Simulation summary

In2RbKAs2O (No. 8); r2SCAN; enthalpy of formation -0.92 eV atom⁻¹
Zn2Zr6P (No. 189); PBEsol; enthalpy of formation -0.52 eV atom⁻¹